Task: estimate the GLLB-SC result for In2AlP2As (P3m1).
Answer: calculated band gap 1.71 eV

Q: What does HSE06@PBE give for c-silicon(001) (21.8 Å slab, dangling bonds saturated with H)?
A: The calculated band gap is 1.40 eV.
Experiment gives bulk Si (cubic, Fd-3m) a band gap of 1.11 eV.

Q: What does DFT-r2SCAN give for B19 WIr(100) (13.3 Å thick film)?
A: The calculated band gap is 0.00 eV.

Q: What does optB88-vdW give for CdZnSeTe (R3m)?
A: The calculated band gap is 0.53 eV.

Task: estimate the DFT-PBE result for Al<sub>3</sub>InAs<sub>4</sub> (P-43m).
Answer: calculated band gap 1.15 eV

Q: What does optB86b-vdW give for Sn<sub>3</sub>S<sub>2</sub>Se<sub>4</sub> (Cm)?
A: The calculated band gap is 0.54 eV.

Task: estimate the RPBE result for rock-salt indium nitride(001) (Fm-3m) (9.4 Å thick film).
Answer: calculated band gap 0.00 eV
In the lab, bulk InN (phase not stated) shows a band gap of 0.7 eV (approximate, revised value).

Task: estimate the revPBE result for Pb5Se3Te2 (C2/m).
Answer: calculated band gap 0.67 eV

Task: estimate the HSE06@PBE result for a two-dimensional structure of lithium hydroxide (P4/nmm) (4 ML).
Answer: calculated band gap 5.51 eV

Q: What does DFT (LDA) give for NbWSe<sub>4</sub> (Pmmn)?
A: The calculated band gap is 0.00 eV.

Q: What does GW (G0W0@PBE) give for Ga<sub>3</sub>AlP<sub>2</sub>As<sub>2</sub> (Pm)?
A: The calculated band gap is 1.64 eV.

Task: estimate the DFT-r2SCAN result for manganese disilicide(101) (I4/mcm) (7.2 Å thick film) (remark: doubtful).
Answer: calculated band gap 0.00 eV